| Crystal | Symmetry | System | Theory | Remark | Result |
|---|---|---|---|---|---|
| Zn2SnO4 (P4122) with Zr/(Zr+Zn) = 3.12% (7.7×10²⁰ cm⁻³) | - | charge-neutral periodic doping, site bonded to 6 oxygen atoms, cell fixed to the undoped r2SCAN lattice, dopant site symmetry 2, no spin-orbit interaction | r²SCAN | not checked against measurements; another form is close in energy, and other methods may prefer it | centroid of the Zr d resonance in the conduction band with respect to the VBM 4.43 eV; E_min − E_VBM for the Zr d level in the conduction band 3.98 eV; upper edge of the Zr d level in the conduction band relative to the VBM 4.77 eV; occupancy of the Zr d level in the conduction band 0.0 %; Zr character of the Zr d level in the conduction band 51 % |
| cubic Ni3Si | Pm-3m, No. 221 | one S atom captured by the Si monovacancy, S neighboring 12 Ni, incl. Si vacancy formation, μ_S from S2(g), μ_Si from pure Si | r2SCAN+rVV10 on rescaled r2SCAN geometries | not checked against measurements | dissolution energy neglecting zero-point vibrations 1.70 eV; dissolution energy with r2SCAN zero-point correction 1.70 eV |
| clean monoclinic ZrO2(001) | - | ordered monolayer of the thiol C18H38S (R-SH → RS* + H*, R = octadecyl, H* on a surface anion), 3.73 molecules per square nanometre, with 1 in the computational cell | rev-vdW-DF2 | this kind of calculation missed its lab check; such tilts were far too large | cant angle of the chains from the surface normal 50 degrees |
| bare (111)-oriented gold surface | - | ordered monolayer of the phosphonic acid C6H6F9O3P (R-PO(OH)2 → RPO3H* + ½ H2, R = 1H,1H,2H,2H-perfluorohexyl), 2.29 molecules per square nanometre, with 1 in the computational cell | optB88-vdW on rev-vdW-DF2 geometries | this kind of calculation missed its lab check; such changes were mostly too negative; noisy by about 0.05 eV; without the herringbone reconstruction | ΔWF upon coating 0.73 eV |
| trigonal Ni2Al3 | P-3m1, No. 164 | D5₁₃ structure, (10-11)[-12-10] shear, all other stress components relaxed | GGA-PBEsol | not checked against measurements; the indices depend on the axes' setting, which may be turned 180° about c from the usual one | critical engineering shear strain at the stress peak 26.4 % |
| a-In–Ga–Zn–O with cation ratio In:Ga:Zn = 2:1:1 | - | 18 O atoms (those within 4 Å of the defect) at an O vacancy holding two H (charge 0; as two H on metals; the missing O was bonded to 3 In; nearest metals In at 1.9 Å, In at 2.1 Å, In at 2.3 Å, In at 3.1 Å and Ga at 3.4 Å) | r²SCAN | not checked against measurements; a learned potential made the glass | mean O 1s ΔBE (initial state, same atoms, defective minus defect-free) 0.03 eV |
| monoclinic HfO2 | P2_1/c, No. 14 | Al-Al pair (AlHf–AlHf), spin-polarized, total moment 1 μB at charge state -1 and 0 μB at charge state -2, not the lowest-energy structure but a metastable one at charge state -2 | r²SCAN | one charge is never the lowest (negative U); this method missed its lab check | (-1/-2) thermodynamic transition level above the valence band edge 0.61 eV; (-1/-2) thermodynamic transition level below the conduction band edge 3.98 eV |
| gaseous Ga(SMe)3 | - | name: tris(methanethiolato)gallium | G0W0@ωB97X-D3(BJ)//ωB97X-D3(BJ) | not checked against measurements | ionization energy of occupied level 2, counted from the highest, degenerate levels grouped 9.9 eV; ionization energy of occupied level 3, counted from the highest, degenerate levels grouped 10.1 eV; ionization energy of occupied level 4, counted from the highest, degenerate levels grouped 11.9 eV; ionization energy of occupied level 5, counted from the highest, degenerate levels grouped 12.8 eV; ionization energy of occupied level 6, counted from the highest, degenerate levels grouped 13.6 eV; ionization energy of occupied level 7, counted from the highest, degenerate levels grouped 15.0 eV |
| low quartz (SiO2) | - | O-Zr pair (O_i–Zr_Si), charge -1, spin 1/2, about C1 symmetry, nucleus: Zr with 5 O at 1.95 to 2.06 Å, part of the defect, 2.06 Å from the atom with the most spin | HSE | the isotropic part is numerically unsure by about 3 MHz; the isotropic part lacks core polarization | isotropic ⁹¹Zr HFCC 24.4 MHz |
| mixed-dimer (2×4) reconstruction of otherwise bare InP(001) | - | reaction C(CH3)3* → H* + CH2C(CH3)2(g) (β-hydride elimination; the group's β H atom goes to a surface P atom that is bonded to its site) at the two atoms of one dimer (In-C(CH3)3 and bare P), 2.77 nm² supercell | RPBE//r2SCAN+rVV10 | not checked against measurements | energy barrier 1.19 eV; reverse reaction barrier relative to the adsorbed product state 1.14 eV |
| hexagonal HfB2 | P6/mmm, No. 191 | Fe on the B site (FeB) | r²SCAN | - | partial charge on iron from Bader analysis -0.74 e; Fe site moment, m(Fe) 1.45 μ_B; Ω_rel 10.8 Å3; shortest Fe-B interatomic distance 1.92 angstrom |
| amorphous InGaZnO4 (cooled at 3 K/ps) | - | O atom (bonded to 1 In and 2 Ga; 2.59 Å from the defect) at an O vacancy with one H 3.4 Å away (charge -1; as H on metal; the missing O was bonded to 2 Ga and 2 Zn; the metals nearest to the vacant site are Zn at 1.3 Å, Zn at 1.6 Å, Ga at 2.3 Å, In at 2.8 Å and Ga at 3.2 Å) | HSE06 on r2SCAN geometries | such values missed their lab check; a learned potential made the glass; it may ionize in a larger cell; metals trap two of the electrons, and in HSE06 such forms are almost never as stable as charge +1 | electric quadrupole coupling constant C_Q of the O-17 nucleus 5.17 MHz |
| the aqueous cleavage of the Si-O bond of Si(OH)F2-OSiH3 (a cluster model of SiO2) by water | - | 1 further explicit water, in pure water, associative path | B3LYP-D4/C-PCM | this method missed its lab check | G(top) − G(bottom) at 25 °C for the two points that set the ωB97M-V barrier 70.8 kJ mol⁻¹ |
| orthorhombic Cu3Al | Pmmn, No. 59 | freestanding 1.47-nm-thick (100)-oriented thin film, a shorter than b, 7 atomic layers, 300 K, current along [001] | PBEsol on rescaled r2SCAN geometries | not checked against measurements | ballistic-limit G/W (chemical potential shift Δμ = -0.2 eV) 15.4 G₀/nm; ballistic-limit G/W (chemical potential shift Δμ = -0.1 eV) 15.8 G₀/nm; ballistic-limit G/W (chemical potential shift Δμ = +0.1 eV) 17.1 G₀/nm; ballistic-limit G/W (chemical potential shift Δμ = +0.2 eV) 17.0 G₀/nm |
| atomic H adsorbed on Al/Ni-terminated NiAl(110) precovered with 3.0 (EtCp) per nm² | - | supercell area of 1.64 nm² | rev-vdW-DF2 | this method missed its lab check on clean surfaces | formation energy E_f with respect to gaseous H2 -0.34 eV |
| chemisorbed I atom on cyclopentadienyl-modified Rh(111) (1.9 ligands/nm²) | - | supercell area of 1.57 nm² | r2SCAN+rVV10//rev-vdW-DF2 | the same calculation in rev-vdW-DF2 missed its lab check on clean surfaces; the slab's lower magnetic state isn't used; the clean surface's cell may differ in width | ΔE_ads relative to the clean surface (positive = weaker adsorption) 0.07 eV |
| CH3CH2CH2* → CH3CHCH2* + H* on the Si/Ti-terminated C54-TiSi2(131) surface (lattice parameters a < b < c) | - | - | rev-vdW-DF2 | this method missed its lab check | activation energy from the adsorbed reactant 0.64 eV |
| Si3Ge in the P-4m2 structure with 2.08% substitution of Si by Be (7.5×10²⁰ cm⁻³) | - | ordered alloy, neutral dopants (periodic supercell), site neighbored by 2 Si and 2 Ge, pristine r2SCAN lattice, site symmetry mm2, spin-orbit coupling excluded | r²SCAN | not checked against measurements; another form is close in energy, and other methods may prefer it | doped-to-undoped band velocity ratio at the Fermi surface, corrected for supercell band folding 0.96; band-unfolding weight on the Fermi surface 83 %; projection of the band onto Be atoms at the Fermi surface 5.1 %; site-projected band weight at the Fermi surface (replaced atom, before doping) 1.4 % |
| trigonal Ta2C | P-3m1, No. 164 | Li diffusing by the vacancy mechanism, substitutional on the Ta site, paired with V_Ta | RPBE on r2SCAN geometries | the same calculation in r2SCAN missed its lab check | activation energy of diffusion at a fixed vacancy concentration 2.52 eV |
| Zn and Ti co-doped wurtzite GaN (8.33% and 8.33% of cation sites, respectively) | - | (0001) film, ε_xx = ε_yy = -2%, single SQS cell (Ga40Zn4Ti4N48), lowest unconstrained switching pathway found, 48 f.u. switched | LDA | not checked against measurements | barrier height for polarization switching 116.3 meV per formula unit |
| single Au adatom on a free-standing pristine 1T-PtSe2 monolayer | - | - | rev-vdW-DF2 on r2SCAN+rVV10 geometries | the same calculation in r2SCAN+rVV10 missed its lab check; may not be converged | energy at the penetration transition state, referenced to the free atom 0.37 eV |
| Mg at the Σ5(001) twist GB in fcc Ir | - | occupying Ir lattice sites, 1.35 solutes per nm² | r2SCAN + Landauer transport | this method missed its lab check on pure metals' clean boundaries; may not be converged | solute-induced increase in specific grain boundary resistance 0.097 fΩ m²; AR 0.701 fΩ m²; average probability of electron reflection 58.7 %; Landauer conductance per unit area 0.8372 ×10¹⁵ S/m² |
| H-covered Ge(100)-p(2×1) with all dimers doubly occupied (one H per dimer Ge) | - | Ti atom (in C6H18N3Ti; bonded to 3 N, and to Ge of the surface) of the adsorbed product of the step Ge-H* + Ti(NMe2)4 → Ge-Ti(NMe2)3* + HNMe2, adsorbate coverage of 0.78 per nm² | r2SCAN ΔSCF on r2SCAN+rVV10 geometries | not checked against measurements; the product may have lower forms; less sure for a transition metal in a compound | initial-state part of the Ti 2p3/2 shift (relative to Ti bonded to 4 N in gaseous Ti(NMe2)4) 1.23 eV |
| H-terminated Si(111) (apart from the reaction site) | - | band of the symmetric Si-H stretch of SiH2 bonded to Cl and Si (one mode per cell) at the reacting site after the step SiH2Cl2(g) → SiH2Cl* + Cl* (at two neighbouring top atoms (bare Si and bare Si)), 1.2 nm² surface cell | r2SCAN+rVV10 | the product may have lower forms | vibrational frequency in the harmonic approximation 2206 cm^-1; anharmonic vibrational frequency in the Morse approximation 2128 cm^-1; harmonic frequency with H replaced by D 1579 cm^-1 |